PBEsol+SOC predicts that a tetragonal HoAu$_{2}$(001) slab in I4/mmm, no. 139 (9.0-Å-thick slab) has a work function of 4.67 eV.
DFT (LDA) predicts that the point defect S$_\text{P}$ (next to 1 Al, 2 Ga and 1 In) in tetragonal InGa$_{4}$Al$_{3}$P$_{8}$ in P$\bar{4}$2m, no. 111 (site fraction 1/16) (remark: doubtful: it includes the strain energy of another functional's geometry) has a substitutional energy of 0.07 eV.
DFT-PBEsol gives a monoclinic TiTa$_{2}$C$_{2}$(110) slab in C2/c, no. 15 (8.8-Å-thick slab) a work function of 3.83 eV.
DFT-HSE06 gives the point defect As$_\text{Te}$ in tetragonal Ra$_{2}$TeF$_{2}$ in I4/mmm, no. 139 (site fraction 1/5) (remark: doubtful: the cell's symmetry or starting geometry may have kept it from a lower structure) a calculated ε(lowest unoccupied) − ε(highest occupied) of 0.000 eV.
BEEF-vdW gives the point defect Zn$_\text{Ga}$ (site 3 of 3) in orthorhombic Ga$_{5}$Al$_{2}$As$_{7}$ in Imm2, no. 44 (site fraction 1/10) a calculated maximum bandgap in the neighbourhood of the Fermi energy of 0.796 eV and a calculated ε(lowest unoccupied) − ε(highest occupied) of 0.000 eV.
DFT-r2SCAN predicts that a neutral H interstitial in TlYbS2 in R-3m (28-atom cell) has an electronic DOS in a window of about ±0.4 eV centered on the Fermi energy of 0.344 states/eV per atom.
DFT-PBEsol predicts that the (010) surface of NiCu2Al2 in Cm (3.5 Å film) has a work function of 4.30 eV.
DFT-PBEsol gives the point defect V$_\text{Ag}$[0] in rhombohedral Sc$_{4}$Pd$_{2}$AgGa in R$\bar{3}$m, no. 166 (simulation box of 32 atoms) an electronic DOS in a window of about ±0.4 eV centered on the Fermi energy of 0.780 states/eV per atom.
DFT (LDA) predicts that Hf3Co2Li3 in P-62m has an electronic DOS in a window of about ±0.4 eV centered on the Fermi energy of 0.743 states/eV per atom.
DFT (LDA) predicts that the point defect V$_\text{Ag}$[0] in tetragonal AgIn$_{3}$As$_{2}$Se$_{2}$ in P$\bar{4}$m2, no. 115 (32-atom simulation cell, with respect to the elemental phases) has an E$_{f}$ of 0.69 eV.
DFT-r2SCAN gives an orthorhombic Cs$_{2}$PdS$_{2}$(100) slab in Cmc2$_{1}$, no. 36 (3.7-Å-thick slab) an E$_{vac}$ − E$_{VBM}$ of 3.42 eV.
DFT-PBEsol gives orthorhombic GdCoPbSi$_{2}$ in Fmm2, no. 42 a volume of 18.4 Å³ per atom.